First-principles data

Q: What does RPA@r2SCAN give for titanium orthosilicate [Cmmm, No. 65]?
A: The formation energy per atom is -2.99 eV per atom.

Q: What does BEEF-vdW give for Mg₂S₄Si [Fd3̄m, No. 227]?
A: The formation energy per atom is -1.09 eV per atom.

Q: What does r2SCAN+SOC give for P₂ScZr [I4₁/amd, No. 141]?
A: The formation energy per atom is -1.65 eV per atom.

Task: estimate the DFT-r2SCAN result for half-Heusler CuMgSb.
Answer: formation energy per atom -0.34 eV per atom

Q: What does MS2 give for LiScIrP [F-43m]?
A: The formation energy per atom is -0.68 eV per atom.

Q: What does DFT (LDA) give for MoRe₂S₅Se [Cm, No. 8] (remark: doubtful: it includes the strain energy of another functional's geometry)?
A: The formation energy per atom is -0.66 eV per atom.

Q: What does DFT-PBEsol give for CaMnO₈S₂ [C2/m, No. 12]?
A: The formation energy per atom is -1.88 eV per atom.

Task: estimate the revTPSS result for Lu2ScZrP4 [P2/m] (remark: doubtful: it includes the strain energy of another functional's geometry).
Answer: formation energy per atom -1.65 eV per atom

Task: estimate the DFT-HSE06 result for calcium indate [Fd3̄m, No. 227] (remark: doubtful: it includes the strain energy of another functional's geometry).
Answer: formation energy per atom -2.04 eV per atom

Task: estimate the r2SCAN+D4 result for InGa3Sb3As [Cm] (remark: doubtful: it includes the strain energy of another functional's geometry).
Answer: formation energy per atom -0.22 eV per atom

Task: estimate the DFT-r2SCAN result for CuGaZr₄ [I422, No. 97].
Answer: formation energy per atom -0.32 eV per atom

Q: What does DFT-r2SCAN give for Mo₂N₄TiZr [Pmmm, No. 47]?
A: The formation energy per atom is -1.04 eV per atom.

Task: estimate the PET-MAD-S 1.6 (machine-learned potential) result for As₄CsRbV₂ [F4̄3m, No. 216].
Answer: formation energy per atom -0.33 eV per atom

Q: What does DFT-r2SCAN give for CaGe₂YZn₂ [P3̄m1, No. 164]?
A: The formation energy per atom is -0.68 eV per atom.

Q: What does DFT (LDA) give for AgAl₄Cu [P4/mmm, No. 123]?
A: The formation energy per atom is -0.15 eV per atom.

Task: estimate the vdW-DF-cx result for GeLa₂Li₂Mg₂Si₃ [C2, No. 5] (remark: doubtful: it includes the strain energy of another functional's geometry).
Answer: formation energy per atom -0.53 eV per atom

Q: What does BEEF-vdW give for CoPd₄Ru₃Si₄ [I4̄2m, No. 121] (remark: doubtful: it includes the strain energy of another functional's geometry)?
A: The formation energy per atom is -0.34 eV per atom.

Q: What does DFT-r2SCAN give for GeNiTa [P6̄m2, No. 187]?
A: The formation energy per atom is -0.30 eV per atom.

Task: estimate the WC result for zinc metasilicate ilmenite (remark: doubtful: it includes the strain energy of another functional's geometry).
Answer: formation energy per atom -2.23 eV per atom
Experiment gives ZnSiO3 (phase not stated) a formation enthalpy of -1260 kJ/mol, or -2.612 eV/atom (298 K).

Q: What does BEEF-vdW give for Pt₂S₂Se₄Zr [Cm, No. 8]?
A: The formation energy per atom is -0.70 eV per atom.

Q: What does PET-MAD-S 1.6 (machine-learned potential) give for Mo₂Si₂TiZr [P4mm, No. 99]?
A: The formation energy per atom is -0.60 eV per atom.

Task: estimate the DFT-HSE06 result for F₆LiSrZn [P312, No. 149].
Answer: formation energy per atom -2.70 eV per atom

Task: estimate the DFT-r2SCAN result for F₈Li₆Sr [R3̄, No. 148].
Answer: formation energy per atom -3.30 eV per atom

Q: What does PET-OMat-S (machine-learned potential) give for PdPtSi₂ [Pmc2₁, No. 26]?
A: The formation energy per atom is -0.60 eV per atom.

Task: estimate the DFT-HSE06 result for N₄Sc₂SnZn [I4̄, No. 82].
Answer: formation energy per atom -0.85 eV per atom

Task: estimate the DFT-PBEsol result for KRbS [P42/mmc].
Answer: formation energy per atom -1.06 eV per atom

Q: What does MS1 give for Ag2HOCl [P4mm] (remark: doubtful: it includes the strain energy of another functional's geometry)?
A: The formation energy per atom is -0.37 eV per atom.

Q: What does DFT-PBEsol give for PbSe₃Sr₂ [P3̄m1, No. 164]?
A: The formation energy per atom is -1.55 eV per atom.

Q: What does DFT-HSE06 give for MoTaTiW [F4̄3m, No. 216] (remark: doubtful: it includes the strain energy of another functional's geometry)?
A: The formation energy per atom is -0.01 eV per atom.

Task: estimate the PET-MAD-S 1.6 (machine-learned potential) result for Zn3CdAl2P2N8 [P1].
Answer: formation energy per atom -0.78 eV per atom

Q: What does DFT-r2SCAN give for Mg2Hg5Te7 [R3m]?
A: The formation energy per atom is -0.44 eV per atom.

Q: What does r2SCAN-L give for HfN₄Y₃ [Cmmm, No. 65]?
A: The formation energy per atom is -1.94 eV per atom.